First-principles data

Compound; Space group; Case; Theory; Remark; Result
(0001)-oriented β-Si3N4 with 6.0 NH2 and 6.0 NH surface species per nm²; -; "band of the bend of NH bonded to two Si (the 3rd highest in wavenumber of 4 such; one mode per cell) at the reacting site after the step N-H* + SiCl4 → N-SiCl3* + HCl, 1.5 nm² cell"; GGA-PBEsol; "not checked against measurements; the product may have lower forms"; infrared band strength per cell for out-of-plane polarisation 7.7 km/mol
amorphous InGaZnO4 with a surface OH density of 6.9 nm⁻²; -; loss peak (mostly the antisymmetric deformation of CH3 bonded to Ga) in the infrared difference spectrum (after less before, reacting groups only, field normal to the surface, 20 cm-1 line width) of the step O-GaMe2* + H2O → O-GaMe(OH)* + CH4 (earlier: GaMe3 binds at O-H and loses Me as CH4), 1.2 nm² cell; r2SCAN+rVV10; "such values missed their lab check in r2SCAN+rVV10; one small patch, and a learned potential made the glass; the product may have lower forms"; harmonic wavenumber 1447 cm^-1
AlN; -; Ca at the Al position adjacent to Zn at the Al position, in its lowest form at each charge; DD-r2SCAN; "the spin is unsure; not checked against measurements"; "donor level (1+/0) above E_v 0.93 eV; d(E_T − E_V)/dp, +1/0 level -2 meV/GPa; rate of change with pressure of E_C − E_T for the (+1/0) level 46 meV/GPa"
Si; -; Re interstitial, charge 0, spin 1/2, about D2 symmetry, nucleus: Si with 4 Si at 2.35 to 2.39 Å and 1 Re at 2.72 Å, 2.72 Å from the atom with the most spin, mean of 2 alike, the lower in axial coupling's size of 2 such; DD-PBE0 on HSE06 geometries; -; net spin within the atom's Voronoi cell 0.008 electrons
bixbyite Y2O3; -; Al at the Y position adjacent to a missing O atom, charge -1, spin 1/2, on the Y site with 6 O at a mean 2.28 Å, about C1 symmetry, nucleus: Al with 2 O at 1.80 to 1.81 Å, part of the defect, 3.31 Å from the atom with the most spin; DD-PBE0 on HSE06 geometries; the isotropic part lacks core polarization; "isotropic ²⁷Al HFCC -119 MHz; ²⁷Al dipolar hyperfine coupling b (A_∥ = a_iso + 2b) 16.8 MHz"
Ge; -; Ti interstitial, at the measured lattice, charge +2, spin 1, about C3v symmetry, nucleus: Ge with 4 Ge at 2.44 to 2.52 Å and 1 Ti at 2.92 Å, 2.92 Å from the atom with the most spin, mean of 3 alike; HSE; -; "net spin within the atom's Voronoi cell 0.070 electrons; atomic s spin population ρ_s (PAW sphere) 0.002 electrons; p-orbital spin population in the atom's PAW sphere 0.033 electrons; d-orbital spin population in the atom's PAW sphere -0.001 electrons"
the reaction SiH2Cl2* → SiH2Cl* + Cl* on Si-terminated NiSi2(111) precovered with 1.7 PF3 per nm²; -; 1.15 nm² cell; harmonic transition-state theory on RPBE//rev-vdW-DF2; "an adsorbed state may be short-lived; only an estimate, as no saddle converged"; log10(k_rev/s⁻¹) at 300 °C, per site at unit coverages -2.6
amorphous In-Ga-Zn oxide (In:Ga:Zn = 5:1:6); -; "Ga atom (bonded to 5 O; to 4 O without the defect; 2.59 Å from the defect) at interstitial H (charge -1; as a hydroxyl; nearest metals Zn at 2.4 Å, Zn at 2.4 Å, Zn at 2.4 Å, Ga at 2.6 Å and In at 2.7 Å)"; HSE06 on r2SCAN geometries; "such values missed their lab check; a learned potential made the glass; it may ionize in a larger cell; metals trap two of the electrons, and in HSE06 such forms are almost never as stable as charge +1; includes a lasting rearrangement of the glass"; gallium-71 quadrupolar coupling C_Q -19.4 MHz
3C-SiC; -; Mg at the C position, charge +1, 1 unpaired electron, Mg relaxed off the site, like an interstitial beside a vacancy, no free-carrier scattering, 1e20 defects/cm³; r2SCAN + T-matrix and Boltzmann transport; "this method missed its lab check on dopants that give free carriers; leaves out scattering by the defect's spin or reorientation; may not be converged in the phonon mesh; rough, as its electronic state depends on the k-points"; LTC at 300 K with the defect modelled solely by its mass difference ΔM 452 W/mK
reaction Ru(Me-amd)2(CO)2* → Ru(Me-amd)(CO)2* + Me-amd* on Ru(0001) precovered with 4.4 C2H5 per nm²; -; 1.59 nm² cell, Me-amd: N,N'-dimethylacetamidinate; optB88-vdW//rev-vdW-DF2; "the same calculation in rev-vdW-DF2 missed its lab check on clean surfaces' barriers; the layer rearranges into a higher form than its reference, and a lower one may exist; the search may have missed a lower arrangement of the layer; the clean surface was searched harder than the layer; DFT didn't follow the whole path; it binds differently on the clean surface"; E_TS(covered) − E_TS(clean), both relative to the gas phase 2.53 eV
a-In–Ga–Zn–O with cation ratio In:Ga:Zn = 3:2:1; -; O atom (bonded to 2 In and 1 Ga at 1.85 to 2.20 Å), defect-free, quenched sample 7; r2SCAN with semicore states; "such values missed their lab check; a learned potential made the glass"; ¹⁷O quadrupolar coupling constant C_Q -3.81 MHz
shorted TaC/Hf0.5Zr0.5O2/TaC ferroelectric capacitor (Pca21 film, all layers (001)-oriented); -; 8 cation planes thick, ordered alloy, rock-salt TaC strained to fit the film, abrupt single-domain model, polarization counted from cubic fluorite, at the interface that the polarization points toward; r2SCAN+rVV10; "not checked against measurements; the electrode is strained by up to 5.3%"; "areal density of O(film)–Ta(electrode) contacts 7.6 per nm²; d_min(O_film–Ta_electrode) 2.09 Å; mean interfacial bond length between film O and electrode Ta 2.10 Å; areal density of Hf(film)–C(electrode) contacts 3.8 per nm²; d_min(Hf_film–C_electrode) 2.43 Å; mean interfacial bond length between film Hf and electrode C 2.45 Å"
Rh(111) with no preadsorbed species; -; "band of the in-plane vibration of H bonded to three Rh (mixed with the up-and-down vibration of H bonded to three Rh; the higher in wavenumber of 2 such; one mode per cell) at the reacting site after the step SiH2Cl* → SiH2* + Cl* (earlier: SiH2Cl2 dissociates at its bond to Cl), 1.0 nm² cell"; r2SCAN+rVV10; "not checked against measurements; the product may have lower forms"; infrared band strength per cell for out-of-plane polarisation 0.5 km/mol
β-Ga2O3; No. 12; Sn at the Ga position adjacent to a missing O atom, on the Ga site with 6 O neighbours at a mean 2.00 Å and the O site with 4 Ga neighbours at a mean 2.01 Å, net spin 1 μB at charge +2 and 0 μB at charge +1, in a metastable form at charge +2 and +1; DD-r2SCAN; "one charge is never the lowest (negative U); the pair isn't bound at some charges"; "generalised configuration coordinate offset ΔQ between the +2 and +1 charge states 4.14 amu^½ Å; maximum atomic displacement between charge states +2 and +1 0.33 Å"
pristine GaN(10-10); -; "surface Ga atom (bonded to 3 N, and to C of the adsorbate; 0.2 Å above the adsorbate-free surface's top heavy atom) beside reacted AlMe2Cl (split into CH3AlCl (on Ga and N) and CH3 (on Ga)), coverage 1.01 per nm²"; PBEsol ΔSCF on r2SCAN+rVV10 geometries; "its lab check passed, but had no case like this; other products may be lower"; Ga 2p3/2 BE shift from the substrate signal 0.02 eV
a-InZnO (In:Zn = 1:2); -; "In atom (bonded to 6 O; 3.97 Å from the defect) at an O vacancy holding one H (charge +1; as H on metal; the missing O was bonded to 1 In and 3 Zn; nearest metals Zn at 1.9 Å, Zn at 2.0 Å, In at 2.3 Å, Zn at 2.6 Å and Zn at 3.4 Å)"; LAK on r2SCAN geometries; "such values missed their lab check, which had only other elements; a learned potential made the glass"; ¹¹⁵In quadrupolar coupling constant C_Q -123 MHz
gas-phase ligand exchange between Hf(N(CH3)2)4 and Si2H6 yielding HfH(N(CH3)2)3 and CH3N(CH3)SiH2SiH3; -; -; ωB97X-D3(BJ); -; "entropy change from separated reactants to the transition state on the singlet potential energy surface at 298 K and 1 bar -205.1 J/(mol K); zero-point energy correction to the activation enthalpy from separated reactants (singlet pathway) 12.4 kJ/mol"
Si3Ge (P-4m2) with Ga on 0.694% of the Si sites (2.5×10²⁰ cm⁻³); -; ordered alloy, periodic array of neutral dopants, site beside 2 Si and 2 Ge, at the undoped r2SCAN lattice, site symmetry mm2, no spin-orbit coupling; LAK on r2SCAN geometries; "the same calculation in HSE06 missed its lab check; another form is close in energy, and other methods may prefer it"; "c-axis optical effective mass of the pure host with the Fermi level rigidly shifted to give the same hole density 0.330 m_0; rigid-band in-plane (⊥ c) optical effective mass of the undoped host at the same hole density 0.332 m_0"
gas-phase dissociative ionization e⁻ + Sc(NH2)(OiPr)2 → Sc(NH2)(OiPr)⁺ + OiPr + 2 e⁻; -; -; ωB97M-V//ωB97X-D3(BJ); not checked against measurements; E_th (thermochemical, 0 K) 10.65 eV
AlH(CH3)2* → AlH(CH3)* + CH3* on F-precovered, Al-terminated RuAl(100) (13.0 F/nm²); -; 1.07 nm² cell; harmonic transition-state theory on RPBE//rev-vdW-DF2; "the barrier may be too high, as the path starts above the reactants' lowest state; the saddle has no imaginary mode on a rigid slab; the surface itself rearranges; the layer rearranges into a higher form than its reference, and a lower one may exist; any barrier to entering the layer is left out; the saddle is mainly another motion than the bond's breaking"; log₁₀ of the reaction probability per gas-surface collision at 300 °C, without blocking by the layer -15.9
3-atom In cluster on bare W-terminated WC(0001); -; lowest flat-lying form; r2SCAN+rVV10; -; "minimum In–In distance within the cluster 3.04 Å; d_min to surface W 2.81 Å; cluster net charge from Bader analysis 0.19 e; sum of the Hirshfeld spin moments of the cluster atoms 0.0 μ_B; metal–support adhesion energy of the whole cluster, with the free cluster held in its adsorbed shape (positive if bound) 7.19 eV"
a-In–Ga–Zn–O with cation ratio In:Ga:Zn = 3:1:2; -; "O atom (bonded to 4 In and 1 Zn; to 3 In and 1 Zn without the defect; 3.08 Å from the defect) at an O vacancy (charge 0; the missing O was bonded to 4 In; nearest metals In at 2.0 Å, In at 2.1 Å, In at 2.2 Å, In at 2.6 Å and Ga at 3.5 Å)"; HSE06 on r2SCAN geometries; "such values missed their lab check; a learned potential made the glass; includes a lasting rearrangement of the glass"; ¹⁷O quadrupolar coupling constant C_Q 3.14 MHz
V_O near the SiO2/Al0.25Ga0.75N interface on the polar faces of Al0.25Ga0.75N; -; 1.0 Å into the amorphous SiO2 from interface 1, the metal face, (0001), of Al0.25Ga0.75N against SiO2, at a site bonded to 1 Al + 1 Si; TASK; "one site in one model; includes a wider rearrangement of the stack; the same calculation in HSE06 missed its lab check"; (+2/0) charge transition level above the VBM of Al0.25Ga0.75N 1.87 eV
amorphous Ga-Zn oxide (Ga:Zn = 1:1); -; "O atom (neighbours Ga at 1.83 Å (which has 4 O), Zn at 1.91 Å (4 O), Zn at 1.94 Å (3 O); 3.03 Å from the defect) at an O vacancy (charge 0; the missing O was bonded to 1 Ga and 2 Zn; nearest metals Ga at 1.5 Å, Zn at 1.6 Å, Zn at 1.8 Å, Zn at 2.9 Å and Zn at 3.8 Å), 1 eV broadening, energy scale calibrated to ZnO's measured peak"; LAK with a full core hole on r2SCAN geometries; "such values missed their lab check; a learned potential made the glass"; "onset energy of the oxygen K-edge NEXAFS spectrum at the 0.25 Mb level 531.92 eV; centroid energy of the O K-edge absorption spectrum between 528 and 548 eV 538.40 eV; O K-edge absorption peak energy (single peak) 535.3 eV"
a free-standing (111) film of 5 cation layers cut from polar orthorhombic (Pca21) HfO2; -; polar axis c, with 1 × (3 O replaced by 2 N) on each face per 45 Å² cell; r2SCAN+rVV10; not checked against measurements; "mean d(M–O_4c) at the P⁻ surface 2.16 Å; ⟨q_Bader⟩ of O bound to 4 cations at the P− face -1.35 e"
3-layer stack of InSe in AbbA CaaC AccA stacking; -; sites lettered from the bottom, anions in capitals; optB86b-vdW; "not checked against measurements; sensitive to the choice of valence shells"; areal binding energy per interlayer interface 18.67 meV/Å²
the reaction Al(CH3)3* + NiCl2* → Al(CH3)3Cl* + NiCl* on Al-terminated NiAl(100); -; -; optB88-vdW//rev-vdW-DF2; "the same calculation in rev-vdW-DF2 missed its lab check; only an estimate, as no saddle converged; further bonds break past the saddle"; activation energy relative to the separately adsorbed reactants 0.20 eV
the reaction Sc(Me-amd)Cp2* → Sc(cyclo[CCHCHCHCH])(Me-amd)(Cp)* + H* on Al/Sc-terminated Al3Sc(111) precovered with 2.5 CH3CH(CH2)CH3 per nm²; -; 2.03 nm² cell, Me-amd: N,N'-dimethylacetamidinate; harmonic transition-state theory on optB88-vdW//rev-vdW-DF2; "the same calculation in rev-vdW-DF2 missed its lab check on clean surfaces' barriers; any barrier to entering the layer is left out; may be too fast, as any rise to the separated fragments isn't counted"; log₁₀ of the reaction probability per gas-surface collision at 300 °C, without blocking by the layer -2.7
ScAl; Pm-3m; free-standing 1.86 nm thick (100) film, 11 atomic layers, both faces Al-terminated, 300 K, current along [011]; r²SCAN; not checked against measurements; "ballistic electrical conductance per unit transverse length 10.1 G₀/nm; ballistic electrical conductance divided by cross-section area 0.422 ×10¹⁵ S/m²; ballistic conductance per unit area relative to bulk 1.09; ratio of electrical conductivity to that of the bulk for a common constant relaxation time 1.02"
2H-WS2; P63/mmc; Nb on W's site next to interstitial H, 2H polytype, at the measured lattice, charge 0, C2v symmetry, local vibrational mode: the 4th highest of 5, mostly of atoms other than the defect's H, in a phonon gap; r²SCAN; its lab check passed, but had no case like this; harmonic wavenumber 228 cm^-1
single Sn atom adsorbed on monolayer WSe2; -; -; GGA-PBEsol; the same calculation in r2SCAN+rVV10 missed its lab check on barriers; E_a for hopping along the fast-diffusion direction 0.216 eV
gas-phase ion-pair formation e⁻ + Sc(NMe2)2(OH) → Sc(NMe2)(OH)⁺ + NMe2⁻ + e⁻; -; -; r2SCAN-D4//ωB97X-D3(BJ); not checked against measurements; E_th (thermochemical, 0 K) 8.57 eV